First-principles data

When a Zn atom (bonded to 4 O; 3.97 Å from the defect) at an O vacancy (charge 0; the missing O was bonded to 1 In and 3 Zn; nearest metals Zn at 1.3 Å, Zn at 1.5 Å, Zn at 2.1 Å, In at 2.6 Å and In at 3.4 Å) in amorphous In-Zn oxide (In:Zn = 1:5) is calculated with DFT-r2SCAN (remark: not checked against measurements; a learned potential made the glass; includes a lasting rearrangement of the glass; with the core hole its sign may differ), the initial-state chemical shift of the Zn 1s binding energy from its mean in the defect-free film is -0.10 eV and the ΔE_B(Zn 1s, initial state) with respect to the same site in the defect-free cell is 0.05 eV.